According to r2SCAN on r2SCAN+rVV10 geometries, a surface Rh atom (bonded to 9 Rh, and to Mo of the adsorbate; level with the adsorbate-free surface's top heavy atom) beside intact adsorbed MoOCl4 on bare (111)-oriented rhodium surface (coverage 1.01 per nm²) (remark: at best metastable, as a reacted form is lower) has a ground-state partial charge on Rh from Bader analysis of -0.21 e and a Q_Bader of Rh (final state, incl. core-hole charge) of -0.29 e.